Computed values

C12H10Ho2O16 (P-1) was studied in r²SCAN+rVV10, where its CBM effective mass equals 6.00 m₀.